Simulation summary

| crystal | case | functional | remark | base-10 logarithm of the equilibrium fractional coverage of the intact adsorbate at 250 °C, without reactions |
|---|---|---|---|---|
| amorphous SiO$_2$ surface bearing 4.1 OH groups per nm² | bis(cyclopentadienyl)dimethylhafnium adsorbed on a full inhibitor layer of butylphosphonic acid (bound by BuPO3H2 + OH* → PC4H10O3* + H2O; 3.4 per nm²), less one molecule per cell,, 10 Pa gas pressure, 1.45 nm² cell | transition-state theory on ωB97M-V//r2SCAN+rVV10 | not checked against measurements; one patch of a glass that a learned potential made; the slab has a lower form; with estimated vibrations | -5.9 |